First-principles data

According to DFT (r2SCAN), BaIrF₆ (R3̄, no. 148) has a sizes of spin moments (with spin-orbit coupling, Ir) of 0.06 μB and a net spin moment (with spin-orbit coupling) of 0.11 μB per formula unit.
According to r2SCAN+SOC, CoRhAl₂ (P4/mmm, no. 123) has an orbital moments (spins along c, Co) of 0.019 μB and an orbital moments (spins along a, Co) of 0.018 μB.
According to r2SCAN+rVV10, cubic GaP(110) with a cubic SiGe(110) overlayer (remark: not checked against measurements) has a conduction offset (film less substrate) of -0.33 eV.
According to HSE06+SOC, electrons in LaAgTeS (R-3m) has a Seebeck coefficient at 300 K (doping 1e+18 per cm³) of -581 μV/K, a Seebeck coefficient at 300 K (doping 1e+19 per cm³) of -383 μV/K, a Seebeck coefficient at 300 K (doping 1e+20 per cm³) of -188 μV/K and a Seebeck coefficient at 300 K (doping 1e+21 per cm³) of -59 μV/K.
According to hybrid DFT (HSE06), BaFeO3 (P63/mmc) has a calculated band gap of 0.47 eV.
At the HSE06+SOC level, SnSiP3 (Pnma) shows a undoped Seebeck coefficient (300 K) of 1 μV/K and a undoped Seebeck coefficient (900 K) of -1 μV/K.
At the DFT (r2SCAN) level, Co₁₃Ir₂ (P1̄, no. 2) shows a field gradient Vzz (Ir) of -2.87 ×10²¹ V/m², a field gradient's asymmetry (Ir) of 0.32, a quadrupole coupling size (Ir) of 56.7 MHz and a highest NQR line (Ir) of 28.8 MHz.
At the r2SCAN with HSE06 band edges level, V on Mg's site in Mg6CdZnO8 (P4/mmm) (site 1b at 0 0 0.5, in the growth that favours it most) shows a formation energy with Fermi level at valence band top (charge +3) of -0.83 eV, a formation energy with Fermi level at valence band top (charge +2) of -1.05 eV, a formation energy with Fermi level at valence band top (charge +1) of -0.47 eV and a formation energy with Fermi level at valence band top (charge 0) of 1.42 eV.
According to r2SCAN+rVV10, CsHgBr₂ (I4̄2m, no. 121) has a field gradient Vzz (Hg) of 34.5 ×10²¹ V/m² and a field gradient's asymmetry (Hg) of 0.31.
According to DFT (r2SCAN), LaBi₆O₄(PO₄)₄ (P1̄, no. 2) has a magnetic moment of 0.00 μB/atom.
According to r2SCAN+rVV10, La₆RuCl₁₁ (C2/m, no. 12) has a formation energy of -2.44 eV/atom.
At the r2SCAN+rVV10 level, RbK₂U₂S₇ (Cmcm, no. 63) shows a volume of 28.9 Å³/atom.